Simulation summary

[r2SCAN+SOC] Ag2CdSiTeS3 (Cm, no. 8) (remark: The undoped crystal's own electrons and holes change the coefficient by 10 μV/K or more up to 10¹⁸ per cm³ at 900 K, and the second set's often at heavier doping and lower temperature too. Those values hang on the gap, and on giving electrons and holes the same relaxation time. r2SCAN usually makes a gap too narrow. HSE06 gives these bands a gap of 1.49 eV): undoped electrical conductivity over relaxation time at 600 K = 0.00052 ×10¹⁸ per Ω m s, undoped electrical conductivity over relaxation time at 900 K = 0.021 ×10¹⁸ per Ω m s
[r²SCAN] SrB2O4 (strontium metaborate) (P21/c, no. 14), calculated at 300 K: lattice thermal conductivity along the a axis = 5.9 W/(m K), lattice thermal conductivity κl in the b direction = 7.3 W/(m K), κL along c = 11 W/(m K)
[r²SCAN] BaCr4S7 (P21/c, no. 14), calculated at 600 K: 50% thermal conductivity accumulation frequency at 100 nm grain size = 84 cm⁻¹, 90% thermal conductivity accumulation frequency at 100 nm grain size = 212 cm⁻¹
[r2SCAN+U] SrLaMnNbO6 (Pc, no. 7): volume = 13.2 Å3/atom
[r²SCAN] Ti(AsO4)F (C2/c, no. 15), calculated at 300 K: median group velocity vg of the heat carriers in the most thermally resistive direction = 1.6 km/s, median phonon scattering time for heat-carrying modes in the direction of poorest heat conduction = 5.1 ps
[r²SCAN] SrYAgS3 (C2/m, no. 12): electronic contribution to the dielectric constant = 5.97, ε_ionic = 10.8, optical refractive index = 2.44, birefringence magnitude = 0.041, sub-bandgap reflectance = 0.176, high-frequency polarizability α∞ = 20.8 Å³ per formula unit
[r2SCAN+rVV10 and r2SCAN] Sn3As4 (P-43m, no. 215): frequency of the most intense IR-active phonon = 227 cm⁻¹, infrared intensity IIR of the strongest IR-active phonon = 786 km/mol, IR intensity summed over all modes = 985 km/mol, highest longitudinal-optic (LO) polar mode frequency = 237 cm⁻¹
[r2SCAN+SOC] Ba2ZnBiP (P21/m, no. 11) (remark: The undoped crystal's own electrons and holes change the coefficient by 10 μV/K or more up to 10¹⁸ per cm³ at 600 K and up to 10¹⁹ at 900 K, and the second set's often at heavier doping and lower temperature too. Those values hang on the gap, and on giving electrons and holes the same relaxation time. r2SCAN usually makes a gap too narrow. HSE06 gives these bands a gap of 0.64 eV): intrinsic S at T = 300 K along the principal axis with the smallest σ = 46 uV/K, intrinsic S at T = 600 K along the principal axis with the smallest σ = -76 uV/K, intrinsic S at T = 900 K along the principal axis with the smallest σ = -125 uV/K